{"formula": "lanthanum nickel germanide LaNiGe", "sg": "#129", "xc": "LDA", "density of states N(E) averaged over approximately E_F ± 0.4 eV [states/eV per atom]": 0.871}
{"formula": "ScZrIrAg", "sg": "F-43m", "case": "neutral Ir vacancy, 32-atom cell", "xc": "r2SCAN+SOC", "density of states N(E) averaged over approximately E_F ± 0.4 eV [states/eV per atom]": 0.728}
{"formula": "Pt-Ni-Al compound PtNi5Al6", "sg": "#47", "case": "neutral Pt on the Al site (PtAl) (next to 6 Al and 8 Ni), simulation box of 24 atoms", "xc": "PBEsol", "density of states N(E) averaged over approximately E_F ± 0.4 eV [states/eV per atom]": 0.480}
{"formula": "scandium indium aluminum carbide Sc2InAlC", "sg": "#123", "case": "Sn-on-In substitution (SnIn), substituted fraction x = 1/6", "xc": "PBEsol", "density of states N(E) averaged over approximately E_F ± 0.4 eV [states/eV per atom]": 0.324}